The Fe_Si defect in 4H-silicon carbide (4H polytype, charge -2, spin 2, on the hexagonal site of Si, about Cs symmetry, nucleus: C with 3 Si at 1.81 to 1.82 Å and 1 Fe at 2.05 Å, 2.05 Å from the atom with the most spin) was studied in hybrid DFT (HSE06) (remark: sensitive to the k-mesh), where its A(¹³C) principal value (smallest in magnitude) equals 0.23 MHz, its ¹³C hyperfine principal value A2 (intermediate in magnitude) equals -3.41 MHz, its ¹³C hyperfine principal value Azz (largest in magnitude) equals -3.94 MHz and its core-polarization correction to the ¹³C Fermi-contact hyperfine coupling equals -0.14 MHz.

Within hybrid DFT (HSE06), F on C's site in C [Fd-3m] (charge 0, spin 3/2, about C3v symmetry, nucleus: C with 4 C at 1.53 to 1.55 Å, 2.32 Å from the atom with the most spin, mean of 6 alike) (remark: a state with opposed spins is lower; not HSE06's ground state) is found to have an A(¹³C) principal value (smallest in magnitude) of 11.5 MHz, a ¹³C hyperfine principal value A2 (intermediate in magnitude) of 11.7 MHz, a ¹³C hyperfine principal value Azz (largest in magnitude) of 16.0 MHz and a core-polarization correction to the ¹³C Fermi-contact hyperfine coupling of -1.17 MHz.